{"formula": "Mg/1T-ZrS₂ monolayer with one upper-face S monovacancy (one Mg atom, no substrate)", "case": "deposited from above, final relaxed position, 47 atoms in the periodic sheet", "xc": "r2SCAN+rVV10", "remark": "the spin state depends on the k-mesh", "E_HOMO vs. vacuum level on the side with the atom [eV]": -4.88, "LUMO energy relative to the vacuum level on the atom's side [eV]": -4.78}
{"formula": "pair of neutral Ni and Pt atoms in vacuum", "case": "energetically lowest electronic state obtained", "xc": "scalar-relativistic r2SCAN", "energy of the next electron configuration found above the lowest at 0.6 Å separation [eV]": 0.56, "energy of the next electron configuration found above the lowest at 0.7 Å separation [eV]": 0.24, "energy of the next electron configuration found above the lowest at 0.8 Å separation [eV]": 0.13, "energy of the next electron configuration found above the lowest at 0.9 Å separation [eV]": 0.06, "energy of the next electron configuration found above the lowest at 1 Å separation [eV]": 0.02, "energy of the next electron configuration found above the lowest at 1.1 Å separation [eV]": 0.02}
{"formula": "MoO adsorbed on Mo(110)", "xc": "r2SCAN+rVV10//rev-vdW-DF2", "remark": "the same calculation in rev-vdW-DF2 missed its lab check", "formation energy relative to Mo(s), H₂O(g) and H₂(g) [eV]": -0.28}
{"formula": "CoCl on Co/Si-terminated CoSi(100) with 15.4 preadsorbed Si atoms per nm²", "case": "periodic surface cell of 1.17 square nanometres", "xc": "r2SCAN+rVV10//rev-vdW-DF2", "remark": "the same calculation in rev-vdW-DF2 missed its lab check on clean surfaces; the energy of spin polarization is rev-vdW-DF2's; the slab's lower magnetic state isn't used", "adsorption energy difference from the bare surface (positive if weaker) [eV]": -0.57}
{"formula": "an adlayer of CO on Al/Sc-terminated Al3Sc(111)", "case": "1.16 nm² cell", "xc": "optB88-vdW//rev-vdW-DF2", "remark": "not checked against measurements; at best metastable in rev-vdW-DF2", "mean adsorption energy per adsorbate at 0.9 per nm² (negative values mean binding) [eV]": -1.17, "mean adsorption energy per adsorbate at 12.1 per nm² (negative values mean binding) [eV]": -0.74, "mean adsorption energy per adsorbate at 13.8 per nm² (negative values mean binding) [eV]": -0.67}
{"formula": "aqueous conversion of [TiF2(H2O)4]²⁺ (octahedral, singlet) to [TiF2(H2O)5]²⁺ (pentagonal bipyramidal, singlet)", "case": "stoichiometry completed with H₂O(l)", "xc": "ωB97M-V/SMD//B3LYP-D4 with 12 explicit outer waters and a learned potential's vibrations", "remark": "not checked against measurements; unsure by about 10 kJ/mol", "standard Gibbs energy difference (products − reactants) at 25 °C [kJ mol⁻¹]": 5.0}
{"formula": "COH adsorbed on the Al/Rh termination of RhAl(110)", "xc": "optB88-vdW//rev-vdW-DF2", "remark": "the same calculation in rev-vdW-DF2 missed its lab check", "formation energy E_f with respect to gaseous CH₄, H₂O and H₂ [eV]": 1.94}
{"formula": "SiMe3(NMe2) adsorbed on bare AlN(10-10)", "case": "coverage 1.08 per nm², intact", "xc": "RPBE-D3//r2SCAN+rVV10", "remark": "not checked against measurements; at best metastable, as a reacted form is lower in r2SCAN+rVV10", "adsorption energy, negative when adsorption is favourable [eV]": -1.80}
{"formula": "gas-phase dissociation Ti(OEt)2 → Ti(OEt) + OEt", "xc": "r2SCAN-D4//ωB97X-D3(BJ)", "remark": "not checked against measurements; a ground state's spin is unsure; a structure keeps a stray imaginary mode", "bond dissociation energy D_0 [eV]": 4.80}
{"formula": "α-cristobalite SiO2(101) with 4.9 single silanols per nm²", "case": "reaction O-InMe2* + H → O-InMe(CH2)* + H2 (hydrogen abstraction by a radical; following O-H* + InMe3 → O-InMe2* + CH4; the grafted In is bonded to one O and one OH of the surface), 1.63 nm² cell", "xc": "r2SCAN+rVV10", "E_HOMO (slab, vs. vacuum, before reaction) [eV]": -6.59, "lowest unoccupied orbital energy of the unreacted slab on the vacuum scale [eV]": -1.40, "out-of-plane dipole moment change per cell from the starting surface to the transition state (outward positive) [e Å]": -0.14}
{"formula": "amorphous Al₂O₃ with 7.2 OH/nm²", "case": "reaction [C4H9O3P]H* + MoCl5 → [C4H9O3P]MoCl4* + HCl at a full inhibitor layer of butylphosphonic acid (bound by BuPO3H2 + OH* → PC4H10O3* + H2O; 5.4 per nm²), 1.11 nm² periodic slab model", "xc": "rev-vdW-DF2//r2SCAN+rVV10", "remark": "not checked against measurements; a chelated product may be lower; one patch of a glass that a learned potential made; the reference layer relaxed to a lower form; the slab has a lower form", "ΔE_rxn (separated reactants → separated products) [eV]": 0.54}
{"formula": "H-terminated Ge(110)", "case": "reaction H* + H* → H2(g) (recombinative desorption) at two bonded surface atoms (Ge-H and Ge-H), 1.36 nm² simulation cell", "xc": "HSE06-D3(BJ)//r2SCAN+rVV10 with a ωB97M-V cluster correction", "remark": "not checked against measurements", "net reaction energy to the desorbed, separated products [eV]": 1.49, "E_rxn, adsorbed final state, no desorption [eV]": 1.40, "desorption energy E_des (gaseous product) [eV]": 0.08}
{"formula": "amorphous HfO₂ with 6.7 OH groups/nm²", "case": "O atom (bonded to C, and to Hf of the surface) of intact adsorbed benzaldehyde, areal coverage of 0.84 per square nanometer", "xc": "HSE06 ΔSCF on r2SCAN+rVV10 geometries", "remark": "its lab check passed, but had no case like this; one small patch, and a learned potential made the glass", "BE(O 1s) relative to E_vac of the surface prior to adsorption (single-line experimental calibration) [eV]": 537.12, "O 1s binding energy shift relative to the substrate peak [eV]": 2.77}
{"formula": "clean TiN(100)", "case": "surface Ti atom (bonded to 5 N, and to S of the adsorbate; 0.1 Å below the adsorbate-free surface's top heavy atom) beside intact adsorbed PhSH, areal coverage of 0.86 per square nanometer", "xc": "r2SCAN on r2SCAN+rVV10 geometries", "ground-state partial charge on Ti from Bader analysis [e]": 1.81, "Bader charge on core-ionised Ti, counting the hole's positive charge [e]": 1.44}
{"formula": "breakdown of CH₃N(C)CHC already adsorbed on Al/Co-terminated CoAl(110) into CH₃NC* and CHC*", "xc": "RPBE//rev-vdW-DF2", "remark": "the program warned about an electronic state; a much lower path may exist", "intrinsic activation energy of the surface step, from the adsorbed reactant [eV]": 1.49}
{"formula": "Sc+Nb co-substituted ZrO₂ with the tetragonal P42/nmc structure (cation-site fractions: 6.25% Sc, 6.25% Nb)", "case": "no applied stress, one SQS realization with cell contents Zr₂₈Sc₂Nb₂O₆₄", "xc": "LDA", "remark": "the same calculation in r2SCAN+rVV10 missed its lab check", "energy difference from the polar Pca2_1 phase, E − E(Pca2_1) [meV per formula unit]": 16.3}
{"formula": "TaN", "sg": "P6̄m2", "case": "Ti impurity, chemical potentials bounded by the elemental phases or spontaneous vacancy formation, competing compounds not considered", "xc": "RPBE on r2SCAN geometries", "remark": "not checked against measurements; this route is in doubt", "Q_int (equilibrium, Ta-rich, from the most stable site) [eV]": 13.45, "Q_int (equilibrium, N-rich, from the most stable site) [eV]": 15.34}
{"formula": "pair of neutral Sc and Ti atoms in vacuum", "case": "lowest electronic state found, relative to the separated-atom limit", "xc": "scalar-relativistic ωB97M-V", "remark": "not checked against measurements", "interaction potential at an internuclear distance of 1.8 Å [eV]": 0.926, "interaction potential at an internuclear distance of 2 Å [eV]": 0.340}
{"formula": "the gas-phase dissociative ionization e⁻ + IrMe(CO)3 → Ir(CO)3 + CH3⁺ + 2 e⁻", "xc": "B2GP-PLYP-D3(BJ)//ωB97X-D3(BJ)", "remark": "not checked against measurements", "0 K thermochemical limit for the reaction [eV]": 12.60}
{"formula": "H interstitial near the amorphous HfO₂/amorphous InGaZnO₄ interface", "case": "5.6 Å from interface 2 in a-HfO₂, bonded to 1 O for q = +1 and to 2 Hf for q = -1", "xc": "HSE06", "remark": "one site in one model; one charge is only metastable; this method missed its lab check", "thermodynamic transition level ε(+1/-1) relative to the valence band maximum of amorphous InGaZnO₄ [eV]": 3.72, "energy from the +1/-1 transition level up to the amorphous InGaZnO₄ CBM [eV]": -1.09, "thermodynamic transition level ε(+1/-1) relative to the valence band maximum of amorphous HfO₂ [eV]": 3.33, "energy from the +1/-1 transition level up to the amorphous HfO₂ CBM [eV]": 2.22}
{"formula": "S substituting for Al at the metastable form of the Σ5 (310)[001] symmetric tilt grain boundary in θ-CuAl2", "case": "one solute atom per 0.91 nm²", "xc": "RPBE", "remark": "not checked against measurements", "Rice-Wang change in work of separation per solute atom, solute at its most stable site on either fracture surface (negative if embrittling) [eV]": -0.59}
{"formula": "gaseous Al(EtCp)Me", "case": "name: (ethylcyclopentadienyl)(methyl)aluminium", "xc": "ωB97M-V//ωB97X-D3(BJ)", "Al 3s contribution to the orbital occupied by the extra electron in the rearranged anion [%]": 44, "Al 3p contribution to the orbital occupied by the extra electron in the rearranged anion [%]": 29, "C 2p contribution to the orbital occupied by the extra electron in the rearranged anion [%]": 16, "attached-electron orbital fraction outside the space of occupied free-atom shells at the rearranged anion geometry [%]": 5, "rms radius of the added electron's orbital after rearrangement of the anion [Å]": 2.1}
{"formula": "wurtzite GaN doped with 16.7% Sc on the cation sites", "case": "(0001) thin film under -2% biaxial strain, one quasirandom Ga₄₀Sc₈N₄₈ supercell, monodomain state", "xc": "LDA", "remark": "not checked against measurements", "C11 [GPa]": 342, "C12 [GPa]": 166, "C13 [GPa]": 130, "C33 [GPa]": 361, "C44 [GPa]": 75}
{"formula": "amorphous In-Zn-O (In:Zn = 5:1) containing one interstitial O₂ molecule", "case": "site: beside a void, form at q = 0: triplet O₂, metal bonds: none on either O", "xc": "HSE06 (relaxed in HSE06)", "remark": "a learned potential made the glass; not checked against measurements, and a related check on crystals missed; one site in one model", "transition level (0/2-) below Ec [eV]": 0.46}